Calculated properties

crystal, space group, case, functional, remark, m_e* [m_0]
MgSn5O6, P4mm, -1.2% biaxial strain in the (001) plane, PBE+D3(BJ), doubtful: the gap is so narrow that the bands may be inverted, 0.35
Pb2SnS4, Ama2, -, PBEsol, doubtful, 0.76